First-principles data

Compound; Space group; System; Method; Remark; Result
amorphous SiO2 film on amorphous InGaZnO4; -; "O atom (bonded to 1 H at 1.02 Å and 2 Ga at 1.86 to 2.02 Å; bonded to the added H; 4.2 Å into the amorphous InGaZnO4 from the interface) at a Ga vacancy with added H (charge -2; 3.0 Å into the amorphous InGaZnO4 from the interface) in a stack"; r2SCAN ΔSCF on HSE06 geometries; "atoms' shifts narrowly missed their lab check; one small model of the interface; includes a wider rearrangement of the stack"; core-level O 1s binding-energy shift (relative to the mean line inside the amorphous InGaZnO4 without the defect) 0.78 eV
gas-phase dissociation Pt(OH)(Me-amd)⁺ → Pt(OH)⁺ + Me-amd; -; Me-amd: N,N'-dimethylacetamidinato; ωB97M-V//ωB97X-D3(BJ); not checked against measurements; dissociation energy at 0 K 5.41 eV
Mo(PF3)6(a) → Mo(PF3)5(a) + PF3(a) on Mo(110) precovered with 8.0 × 10¹⁴ CO/cm²; -; surface cell area 1.75 nm²; rev-vdW-DF2; this method missed its lab check on clean surfaces' barriers; "activation barrier from the adsorbed reactant 1.48 eV; energy of the transition state relative to the gas-phase reactant 0.93 eV"
clean bixbyite In2O3(111) surface; -; Cl atom (bonded to Mo, and to In of the surface) of intact adsorbed MoO2Cl2, at a coverage of 0.56/nm²; HSE06 ΔSCF on r2SCAN+rVV10 geometries; "not checked against measurements; at best metastable, as a reacted form is lower"; core-level Cl 2p3/2 binding-energy shift (relative to Cl bonded to Mo in gaseous MoO2Cl2) -1.99 eV
gaseous InMeBr2; -; name: dibromo(methyl)indium; binary-encounter-Bethe (BEB) theory on Hartree-Fock orbitals with an ωB97M-V threshold; this method missed its lab check; peak total electron-impact ionization cross section 14.4 Å²
HfZrO4; Pc; Al on Hf's site next to Si on Hf's site, polar orthorhombic phase, Hf and Zr in alternate (001) planes, charge 0, spin 1/2, about C1 symmetry, nucleus: Zr with 7 O at 2.05 to 2.32 Å, 3.44 Å from the atom with the most spin; r2SCAN on HSE06 geometries; "a lower, rearranged state exists; the isotropic part lacks core polarization; in a test radical the isotropic part was over 25% off the all-electron value"; axial ⁹¹Zr hyperfine coupling b (A∥ = a + 2b) -0.40 MHz
Si2N2O on Si(001); -; "Si atom (bonded to 4 N at 1.70 to 1.84 Å; 1.9 Å from the defect's centre; 3.6 Å into the amorphous Si2N2O from the other interface) at an N vacancy (charge +1; 4.6 Å into the amorphous Si2N2O from the interface) in a stack"; HSE06 ΔSCF; "atoms' shifts narrowly missed their lab check; one small model of the interface; the frozen core made Si's shifts 12% too large in test molecules"; core-level Si 2p binding-energy shift (relative to the same atom without the defect) 0.43 eV
HfO2; Pca21; C on O's site, on the O site with 3 Hf neighbours at a mean 2.10 Å, net spin 1 μB at charge +1 and 0 μB at charge 0, in a metastable form at charge +1; r2SCAN + one-dimensional multiphonon theory with HSE06 coupling; "from an extrapolated curve; depends on where the coupling is taken; such values missed their lab check badly, and real capture can be far faster"; direct multiphonon capture cross-section at 300 K (hole capture at charge 0) 1.2e-18 cm²
amorphous InGaZnO4 surface with an OH density of 6.9 nm⁻²; -; reaction O-H* + Ta(NMe2)5 → O-Ta(NMe2)4* + HNMe2 (first ligand exchange), 1.16 nm² surface cell; RPBE//r2SCAN+rVV10; "not checked against measurements; one patch of a glass that a learned potential made; other bonds change too"; "reaction energy (from the separated reactants to the separated products) -0.77 eV; reaction energy (from the separated reactants to the adsorbed products, before desorption) -0.38 eV; desorption energy of the gaseous product -0.39 eV"
(2×1)-reconstructed Ge(100) with SH/H-capped dimers (one of each per dimer), every SH on the same side of the row; -; etch step (*Ge)2(*GeH)Ge(SH) + H2O(g) + H2O(g) → (*Ge)2(*GeH)Ge(OH) + H2O(g) + H2S(g) (H2O replacing SH, with a second H2O as the proton's relay), at the site Ge, initially S at 2.26 Å and Ge at 2.45, 2.46, 2.50 Å, surface cell of 1.28 nm²; r2SCAN+rVV10; -; length of the new Ge-O bond in the product 1.79 Å
supported Re_2 cluster on the θ-TaN(0001) surface with a complete NH layer in the next N positions; -; -; DFT (PBEsol); "an idealized termination; the same calculation in r2SCAN+rVV10 missed its lab check; reactions weren't searched for, so a lower one may exist"; energy of a form that breaks surface bonds, relative to the lowest intact form -3.61 eV
a 5-atom Mn cluster on Ag(111); -; lowest form found, unreacted with the surface; r2SCAN+rVV10; this method missed its lab check; "binding energy per atom against isolated adatoms (positive if bound) 0.48 eV; energy to detach one atom as an isolated adatom 0.77 eV; binding energy per atom against free atoms (positive if bound) 2.50 eV; energy to split into adsorbed clusters of 3 and 2 atoms 1.13 eV"
Si(100)-(2×1), with one NH2 and one H on each dimer, and every NH2 on the same side of the row; -; "surface N atom (bonded to 2 H and Si, and to B of the adsorbate; level with the adsorbate-free surface's top heavy atom) beside intact adsorbed BF3, coverage 0.85 per nm²"; r2SCAN+rVV10; -; "bond length N-H 1.02 Å; bond length N-Si 1.85 Å; bond length N-B (to the adsorbate) 1.61 Å"
an intermediate of the gas-phase ligand exchange Ir(EtCp)(CO)2 + AlH3 → IrH(CO)2 + AlH2(EtCp); -; singlet, with both the old and the new bonds; ωB97M-V//ωB97X-D3(BJ); not checked against measurements; enthalpy at 298 K relative to the separated reactants -54.6 kJ/mol
amorphous In-Ga-Zn oxide (In:Ga:Zn = 3:1:1); -; "H atom (of a hydroxyl; nearest O at 0.986 and 1.82 Å; its O has In at 2.17 Å (which has 6 O), In at 2.23 Å (5 O)) at interstitial H (charge -1; as a hydroxyl; nearest metals In at 2.7 Å, In at 2.7 Å, In at 2.7 Å, In at 2.8 Å and Ga at 3.1 Å)"; LAK on r2SCAN geometries; "such values missed their lab check, which had only other elements; a learned potential made the glass; metals trap two of the electrons, and in HSE06 such forms are almost never as stable as charge +1; includes a lasting rearrangement of the glass"; "quadrupole coupling C_Q of ²H 0.227 MHz; field-gradient asymmetry η 0.09"
(111)-oriented polar orthorhombic Hf0.5Zr0.5O2 (space group Pca2_1) between short-circuited (0001)-oriented ruthenium electrodes; -; 6 cation planes thick, ordered alloy, hcp Ru strained to fit the film, abrupt single-domain model, polarization counted from cubic fluorite, with Mo in place of all the outermost cations and 1 O added for each outermost cation at its top interface, at the top electrode; spin-polarized r2SCAN+rVV10 on geometries relaxed without spin; "the same calculation in r2SCAN+rVV10 missed its lab check; rough, as the potential in the film isn't linear; includes any change in the interface's bonding"; change in the electron barrier on polarization switching (pointing away from the electrode minus toward it) 0.11 eV